| Crystal | Symmetry | System | Functional | Minimum optical phonon frequency ω_min at the Γ point (imaginary modes negative) [cm-1] |
|---|---|---|---|---|
| trigonal Te | P3_121, #152 | +2% biaxial strain in the (0001) plane | LDA | 81.37 |